DFT results

amorphous Si56La36Al8 oxynitride with 15% N / r2SCAN+rVV10 (remark: a learned potential made the glass) / mean Born effective charge of aluminum: 2.79 e / mean Born effective charge of lanthanum: 4.02 e / mean Born effective charge of nitrogen: -2.34 e / mean Born effective charge of oxygen: -2.03 e / mean Born effective charge of silicon: 3.18 e
glassy indium tin tungsten oxide (In0.45Sn0.4W0.15O1.925) / r2SCAN+rVV10 (remark: a learned potential made the glass) / mean Born effective charge of indium: 3.45 e / mean Born effective charge of oxygen: -2.10 e / mean Born effective charge of tin: 4.14 e / mean Born effective charge of tungsten: 5.54 e
amorphous Sb40Se32Te28 / r2SCAN+rVV10 (remark: a learned potential made the glass) / mean Born effective charge of antimony: 3.53 e / mean Born effective charge of selenium: -2.44 e / mean Born effective charge of tellurium: -2.11 e
glassy Se-Sb-Ge (20 at.% Sb and 14 at.% Ge, balance Se) / r2SCAN+rVV10 (remark: a learned potential made the glass) / mean Born effective charge of germanium: 2.53 e / mean Born effective charge of antimony: 2.86 e / mean Born effective charge of selenium: -1.40 e
glassy zinc gallium tin oxide (Zn0.46Ga0.35Sn0.19O1.365) / r2SCAN+rVV10 (remark: a learned potential made the glass) / mean Born effective charge of gallium: 2.93 e / mean Born effective charge of oxygen: -2.03 e / mean Born effective charge of tin: 3.96 e / mean Born effective charge of zinc: 2.14 e
amorphous La61Al29Ba10 oxynitride with 31% N / r2SCAN+rVV10 (remark: a learned potential made the glass) / mean Born effective charge of aluminum: 2.45 e / mean Born effective charge of barium: 2.74 e / mean Born effective charge of lanthanum: 3.95 e / mean Born effective charge of nitrogen: -3.03 e / mean Born effective charge of oxygen: -2.56 e
glassy ZrAlHfON (18.4 at.% Zr, 11.9 at.% Al, 8 at.% Hf, 43.8 at.% O and 17.9 at.% N) / r2SCAN+rVV10 (remark: a learned potential made the glass) / mean Born effective charge of aluminum: 2.99 e / mean Born effective charge of hafnium: 4.80 e / mean Born effective charge of nitrogen: -3.09 e / mean Born effective charge of oxygen: -2.50 e / mean Born effective charge of zirconium: 4.93 e
amorphous Sn67In24Zn9 oxide / r2SCAN+rVV10 (remark: a learned potential made the glass) / mean Born effective charge of indium: 3.38 e / mean Born effective charge of oxygen: -2.10 e / mean Born effective charge of tin: 4.10 e / mean Born effective charge of zinc: 2.24 e
glassy Si/Zr-doped HfO2 (10 cation % Si and 9 cation % Zr) / r2SCAN+rVV10 (remark: a learned potential made the glass) / mean Born effective charge of hafnium: 4.99 e / mean Born effective charge of oxygen: -2.43 e / mean Born effective charge of silicon: 3.66 e / mean Born effective charge of zirconium: 4.99 e
glassy zinc gallium tin oxide (Zn0.4Ga0.3Sn0.3O1.45) / r2SCAN+rVV10 (remark: a learned potential made the glass) / mean Born effective charge of gallium: 2.96 e / mean Born effective charge of oxygen: -2.02 e / mean Born effective charge of tin: 3.95 e / mean Born effective charge of zinc: 2.17 e
glassy silicon lithium boron oxide (Si0.81Li0.12B0.07O1.785) / r2SCAN+rVV10 (remark: a learned potential made the glass) / mean Born effective charge of boron: 2.25 e / mean Born effective charge of lithium: 1.06 e / mean Born effective charge of oxygen: -1.61 e / mean Born effective charge of silicon: 3.21 e
amorphous Nb45Ta33Hf22 oxide / r2SCAN+rVV10 (remark: a learned potential made the glass) / mean Born effective charge of hafnium: 5.39 e / mean Born effective charge of niobium: 5.96 e / mean Born effective charge of oxygen: -2.47 e / mean Born effective charge of tantalum: 6.22 e
glassy Se-Te-Sb-Si (28 at.% Te, 19 at.% Sb and 12 at.% Si, balance Se) / r2SCAN+rVV10 (remark: a learned potential made the glass) / mean Born effective charge of antimony: 3.25 e / mean Born effective charge of selenium: -1.74 e / mean Born effective charge of silicon: 2.43 e / mean Born effective charge of tellurium: -0.65 e
glassy indium magnesium zinc oxide (In0.61Mg0.2Zn0.19O1.305) / r2SCAN+rVV10 (remark: a learned potential made the glass) / mean Born effective charge of indium: 3.16 e / mean Born effective charge of magnesium: 2.03 e / mean Born effective charge of oxygen: -2.09 e / mean Born effective charge of zinc: 2.10 e
glassy Hf-Te-O (cation ratio Hf:Te = 70:30) / r2SCAN+rVV10 (remark: a learned potential made the glass) / mean Born effective charge of hafnium: 5.02 e / mean Born effective charge of oxygen: -2.40 e / mean Born effective charge of tellurium: 4.32 e
amorphous Ge33Se59Te8 / r2SCAN+rVV10 (remark: a learned potential made the glass) / mean Born effective charge of germanium: 2.36 e / mean Born effective charge of selenium: -1.28 e / mean Born effective charge of tellurium: -0.24 e
glassy hafnium zirconium lanthanum oxide (Hf0.62Zr0.33La0.05O1.975) / r2SCAN+rVV10 (remark: a learned potential made the glass) / mean Born effective charge of hafnium: 5.03 e / mean Born effective charge of lanthanum: 4.36 e / mean Born effective charge of oxygen: -2.54 e / mean Born effective charge of zirconium: 5.15 e
amorphous In57Al30Zr13 oxide / r2SCAN+rVV10 (remark: a learned potential made the glass) / mean Born effective charge of aluminum: 2.85 e / mean Born effective charge of indium: 3.27 e / mean Born effective charge of oxygen: -2.14 e / mean Born effective charge of zirconium: 4.87 e
glassy hafnium aluminum oxide (Hf0.71Al0.29O1.855) / r2SCAN+rVV10 (remark: a learned potential made the glass) / mean Born effective charge of aluminum: 3.01 e / mean Born effective charge of hafnium: 4.88 e / mean Born effective charge of oxygen: -2.34 e
amorphous Zr54Hf38Lu8 oxide / r2SCAN+rVV10 (remark: a learned potential made the glass) / mean Born effective charge of hafnium: 5.06 e / mean Born effective charge of lutetium: 3.89 e / mean Born effective charge of oxygen: -2.57 e / mean Born effective charge of zirconium: 5.16 e
glassy Te-Se-Ge-As (29 at.% Se, 15 at.% Ge and 10 at.% As, balance Te) / r2SCAN+rVV10 (remark: a learned potential made the glass) / mean Born effective charge of arsenic: 1.33 e / mean Born effective charge of germanium: 2.40 e / mean Born effective charge of selenium: -1.44 e / mean Born effective charge of tellurium: -0.18 e
glassy aluminum magnesium oxide (Al0.87Mg0.13O1.435) / r2SCAN+rVV10 (remark: a learned potential made the glass) / mean Born effective charge of aluminum: 2.72 e / mean Born effective charge of magnesium: 2.03 e / mean Born effective charge of oxygen: -1.83 e
glassy hafnium yttrium silicon oxide (Hf0.5Y0.26Si0.24O1.87) / r2SCAN+rVV10 (remark: a learned potential made the glass) / mean Born effective charge of hafnium: 4.78 e / mean Born effective charge of oxygen: -2.25 e / mean Born effective charge of silicon: 3.43 e / mean Born effective charge of yttrium: 3.87 e
glassy Si-doped ZrO2 (17 cation % Si) / r2SCAN+rVV10 (remark: a learned potential made the glass) / mean Born effective charge of oxygen: -2.44 e / mean Born effective charge of silicon: 3.57 e / mean Born effective charge of zirconium: 5.16 e
amorphous Hf73Ti27 oxide / r2SCAN+rVV10 (remark: a learned potential made the glass) / mean Born effective charge of hafnium: 5.16 e / mean Born effective charge of oxygen: -2.52 e / mean Born effective charge of titanium: 4.74 e
glassy AlBON (34.2 at.% Al, 8.5 at.% B, 43.5 at.% O and 13.7 at.% N) / r2SCAN+rVV10 (remark: a learned potential made the glass) / mean Born effective charge of aluminum: 2.71 e / mean Born effective charge of boron: 1.98 e / mean Born effective charge of nitrogen: -2.10 e / mean Born effective charge of oxygen: -1.86 e
glassy IZO (In:Zn = 92:8) / r2SCAN+rVV10 (remark: a learned potential made the glass) / mean Born effective charge of indium: 3.25 e / mean Born effective charge of oxygen: -2.16 e / mean Born effective charge of zinc: 2.14 e
amorphous Si83Ca17 oxide / r2SCAN+rVV10 (remark: a learned potential made the glass) / mean Born effective charge of calcium: 2.32 e / mean Born effective charge of oxygen: -1.65 e / mean Born effective charge of silicon: 3.17 e
glassy SiAlON (23.5 at.% Si, 15.6 at.% Al, 42 at.% O and 18.9 at.% N) / r2SCAN+rVV10 (remark: a learned potential made the glass) / mean Born effective charge of aluminum: 2.79 e / mean Born effective charge of nitrogen: -2.16 e / mean Born effective charge of oxygen: -1.84 e / mean Born effective charge of silicon: 3.18 e
glassy lead tellurium oxide (Pb0.1Te0.9O1.9) / r2SCAN+rVV10 (remark: a learned potential made the glass) / mean Born effective charge of oxygen: -2.23 e / mean Born effective charge of lead: 3.25 e / mean Born effective charge of tellurium: 4.32 e
amorphous Al47Hf36W17 oxide / r2SCAN+rVV10 (remark: a learned potential made the glass) / mean Born effective charge of aluminum: 3.01 e / mean Born effective charge of hafnium: 4.88 e / mean Born effective charge of oxygen: -2.13 e / mean Born effective charge of tungsten: 5.59 e
glassy silicon yttrium aluminum oxide (Si0.5Y0.32Al0.18O1.75) / r2SCAN+rVV10 (remark: a learned potential made the glass) / mean Born effective charge of aluminum: 2.77 e / mean Born effective charge of oxygen: -1.86 e / mean Born effective charge of silicon: 3.19 e / mean Born effective charge of yttrium: 3.64 e